Calculated properties

Formula, Case, Functional, Density of states within about 0.2 eV of the Fermi energy [states/eV per atom]
NbPd, "(101)-oriented film, slab thickness ca. 9 Å, Miller indices {111} in the underlying cubic lattice, Ta substitution at the outermost Nb positions", WC, 0.942